crystal	system	theory	remark	result
free-standing (100) slab of antipolar orthorhombic (Pbca) ZrO2 with 6 cation layers	indexed on a 10.1 × 5.3 × 5.1 Å cell, with 1 NH3 taken up on each face per 27 Å² cell	r²SCAN+rVV10	not checked against measurements	effective coordination number in cation layer 1 (counted from the surface, mean of both faces) 6.0; effective coordination number in cation layer 2 (counted from the surface, mean of both faces) 6.8; effective coordination number in cation layer 3 (counted from the surface, mean of both faces) 6.9
unsupported 6-cation-layer HfO2 (110) slab cleaved from the tetragonal P42/nmc phase	indexed on a 3.6 × 3.6 × 5.2 Å cell, with 3 H2O taken up on each face per 26 Å² cell	r²SCAN+rVV10	not checked against measurements	effective coordination number in cation layer 1 (counted from the surface, mean of both faces) 7.7; effective coordination number in cation layer 2 (counted from the surface, mean of both faces) 6.3; effective coordination number in cation layer 3 (counted from the surface, mean of both faces) 6.9
polar o-phase (Pca21) Hf0.5Zr0.5O2 (111) film with 5 layers of metal ions and vacuum on both sides	polar axis c, Hf and Zr in alternate planes, at -1.5% biaxial strain, bare	r²SCAN+rVV10	not checked against measurements	effective coordination number in cation layer 1 (counted from the polarization's positive face) 5.7; effective coordination number in cation layer 2 (counted from the polarization's positive face) 6.7; effective coordination number in cation layer 3 (counted from the polarization's positive face) 6.6; effective coordination number in cation layer 4 (counted from the polarization's positive face) 6.6; effective coordination number in cation layer 5 (counted from the polarization's positive face) 5.7